First-principles data

Calculations on the gas-phase oxidative addition Rh(Me-amd)(CO) + HF → RhH(Me-amd)F(CO) (Me-amd: N,N'-dimethylacetamidinate) with ωB97X-D3(BJ) yield an interatomic distance of the former F–H bond in the product of 2.71 Å, a F-H Mayer BO (cleaved bond, product) of 0.00, a new Rh–F bond length in the product of 1.95 Å, a Rh-F Mayer BO (bond formed, product) of 0.67, a new Rh–H bond length in the product of 1.49 Å and a Rh-H Mayer BO (bond formed, product) of 0.96.